Calculated properties

Calculations on BaPbTi3O8 (Cm) with r2SCAN yield an electron band mass of 2.22 mₑ. Calculations on gallium aluminum antimonide (GaAlSb2) (Pmn21) with LMBJ yield an electron band mass of 0.17 mₑ. With r2SCAN, we obtain for rubidium sodium sulfide (RbNaS) (P-6m2) an electron band mass of 0.32 mₑ. Calculations on N8SiSn5 (Pm) with MVS yield an electron band mass of 0.21 mₑ. Calculations on Na2YBiO4 (P2/m) with HSE12 yield an electron band mass of 0.47 mₑ. Calculations on Sc4InN5 (I4/m) with LDA yield an electron band mass of 0.53 mₑ. Calculations on yttrium lutetium nickel antimonide (Y3LuNi4Sb4) (P-43m) with PBEsol (remark: doubtful: the gap is so narrow that the bands may be inverted) yield an electron band mass of 0.74 mₑ. With r2SCAN+SOC, we obtain for Na2LuScSeS3 (Pm) (remark: doubtful) an electron band mass of 0.67 mₑ. With r2SCAN, we obtain for As2Ga5InP4 (P1) an electron band mass of 0.11 mₑ. Calculations on potassium sodium indium iodide (K2NaInI4) (P2/m) with r2SCAN+rVV10 yield an electron band mass of 0.51 mₑ. With r2SCAN+D3(BJ), we obtain for BrCl3Ge2Y4 (Cm) (remark: doubtful: the gap is so narrow that the bands may be inverted) an electron band mass of 0.30 mₑ. With PBEsol, we obtain for Cs3K3Br2ClI3 (Cm) an electron band mass of 0.35 mₑ. With r2SCAN+SOC, we obtain for C7Ge5Ti2 (R3m) an electron band mass of 0.55 mₑ. Calculations on cadmium indium tin oxide (CdIn2SnO6) (R-3) with LDA yield an electron band mass of 0.19 mₑ. With HSE06, we obtain for strontium vanadium oxide (SrVO2) (C2/m) an electron band mass of 0.70 mₑ. Calculations on B2CaO6Zr (R-3c) with SCAN+rVV10 yield an electron band mass of 1.99 mₑ.